Simulation summary

According to HSE06+BSE, SnLaSbO6 (#149) has a real part of the complex refractive index at 589 nm with excitonic effects of 1.909. According to HSE06+BSE, Sn2HfSrO6 (#216) has a real part of the complex refractive index at 589 nm with excitonic effects of 2.491. According to HSE06+BSE, ZrHfPb2F12 (#21) has a real part of the complex refractive index at 589 nm with excitonic effects of 1.849. At the HSE06+BSE level, cubic CaSiO3 perovskite (#221) (ε_biax = -2.25% in the (001) plane, all other strains zero) shows a real part of the complex refractive index at 589 nm with excitonic effects of 1.937. Experiment gives unstrained CaSiO3 (phase not stated) a refractive index of 1.62. According to G0W0+BSE, Al4CO4 (#36) (under biaxial strain of -1% in the (001) plane) has a real part of the complex refractive index at 589 nm with excitonic effects of 1.851. In the lab, unstrained Al4CO4 (orthorhombic) shows a refractive index of 1.985 (at 589 nm, least principal value). At the HSE06+BSE level, HfO2 (#137) (uniaxial [110] strain of +0.8%) shows a real part of the complex refractive index at 589 nm with excitonic effects of 2.297. In the lab, unstrained HfO2 (phase not stated) shows a refractive index of 1.95 (infrared). At the HSE06+BSE level, gamma-Mg2GeO4 shows a real part of the complex refractive index at 589 nm with excitonic effects of 1.838. When it is measured, the refractive index is 1.768 (spinel, at 589 nm). According to HSE06+BSE, SnAl2ZnO6 (#146) (R3 ordering, 23% unlike pairs) has a real part of the complex refractive index at 589 nm with excitonic effects of 1.916.